NaCaTiTaO₆ [Pc]; r²SCAN shifted to the HSE06 gap; direct optical absorption onset E_onset at 1 μm⁻¹: 4.22 eV; calculated optical absorption onset relative to Eg: 0.14 eV; direct optical absorption onset E_onset at 10 μm⁻¹: 4.52 eV; direct optical absorption coefficient α at λ = 589 nm: 0.00 per μm; ideal solar cell efficiency for a 0.5 μm thick absorber with direct absorption only: 0.0 %
In₂TaBr₆ [P1̄]; DFT-HSE06; calculated E_gap: 1.17 eV
La₅Pb₃I [P6₃/mcm]; DFT-r2SCAN; calculated energy gap including spin-orbit interaction: 0.00 eV
CdSnAsP [I212121]; r²SCAN+rVV10; pressure derivative of the band gap: 73.6 meV/GPa; calculated volume deformation potential of the band gap aV: -4.59 eV; calculated V(∂Eg^dir/∂V): -4.59 eV; bulk modulus B: 62.4 GPa